{"formula": "oxygen vacancy near the a-HfO2/a-InGa3Zn2O8 interface", "case": "1.0 Å from interface 1 in a-HfO2, coordinated by 3 Hf", "xc": "DFT-HSE06", "remark": "one site in one model; one charge is only metastable; includes a wider rearrangement of the stack; a lower structure may be missing; this method missed its lab check", "(+2/+1) charge transition level above the a-InGa3Zn2O8 VBM [eV]": 5.20, "EC − Et (+2/+1, a-InGa3Zn2O8) [eV]": -2.34, "(+2/+1) charge transition level above the a-HfO2 VBM [eV]": 4.64, "EC − Et (+2/+1, a-HfO2) [eV]": 0.91, "(+2/0) charge transition level above the a-InGa3Zn2O8 VBM [eV]": 4.57, "EC − Et (+2/0, a-InGa3Zn2O8) [eV]": -1.71}
{"formula": "Ga vacancy containing 3 extra H near the interface of an amorphous Al2O3 film on amorphous InGa3Zn2O8", "case": "2.2 Å into the a-InGa3Zn2O8 from interface 1", "xc": "DFT-r2SCAN", "remark": "one site in one model; a metastable level in HSE06; the glass itself may hold the carrier; includes a wider rearrangement of the stack; the same calculation in HSE06 missed its lab check", "(+2/+1) charge transition level above the a-InGa3Zn2O8 VBM [eV]": 0.74}